Simulation summary

At the r2SCAN+rVV10 level, the reaction O-H* + Mn(EtCp)2 → O-Mn(EtCp)* + EtCpH (first ligand exchange) on hydroxylated α-Al2O3(0001), with 15.3 bridging OH per nm² (1.37 nm² cell) shows a Mn-O bond length of the newly formed bond in the product of 2.19 angstrom.